tetragonal Sc3 Si2 [P4/mbm, #127], Al_{Si}, on 1 of 12 sublattice sites by r²SCAN => lattice constant a 7.053 Å, lattice constant c 3.931 Å, mean distance from the doped site to its nearest neighbour 2.449 Å, change in volume per atom 0.843 %
orthorhombic As2 Co1 La1 Ni1 [Cmme, #67], P_{As} (4-fold site), on 1 of 12 sublattice sites by r²SCAN => lattice constant a 5.948 Å, lattice constant b 5.957 Å, lattice constant c 9.387 Å, mean distance from the doped site to its 4 nearest neighbours 2.269 Å, change in volume per atom -0.775 %